DFT results

## an extra Sb atom in amorphous TiB2, relaxed from the largest voids, mean over sites
r2SCAN results
remark: a learned potential made the glass
electrons lost by Sb at its resting site (Bader analysis): 0.03 e
volume of the Bader basin of Sb at its resting site: 19.8 Å3
μ(Sb) at the equilibrium site: 0 Bohr magnetons
nearest-neighbor distance of Sb in the relaxed structure: 2.35 Å